{"compound": "α-cristobalite SiO₂(101) with 4.9 NH₂ per nm²", "system": "etch step (*O)2Si(OH)2 + H2O(g) → (*O)Si(OH)3 + *OH (H2O breaking the Si-O back bond; once the site has reacted with 1 H2O), computational cell spanning 1.63 nm² in the surface plane", "method": "r2SCAN+rVV10", "remark": "the surface is metastable, as it has a lower form", "interatomic distance between the newly bonded Si and O atoms in the product [angstrom]": 1.65, "interatomic distance between the newly bonded O and H atoms in the product [angstrom]": 0.96}
{"compound": "a-Si₂N₂O with coverages of 1.7 nm⁻² for NH₂, 3.4 nm⁻² for OH and 3.4 nm⁻² for NH", "system": "etch step (*N)(*O)2Si(OH) + H2O(g) + H2O(g) → (*N)(*O)Si(OH)2 + *OH + H2O(g) (H2O breaking the Si-O back bond, with a second H2O as the proton's relay), scission of the 1.63 Å bond at the Si with starting bonds Si-O 1.62, 1.63, 1.63 Å and Si-N 1.71 Å, in-plane cell area 1.18 nm²", "method": "r2SCAN+rVV10", "remark": "its edge-sharing tetrahedra may be unusually reactive; one patch of a glass that a learned potential made; one site of one small amorphous model; the surface is metastable, as it has a lower form", "interatomic distance between the newly bonded Si and O atoms in the product [angstrom]": 1.65, "interatomic distance between the newly bonded O and H atoms in the product [angstrom]": 0.97}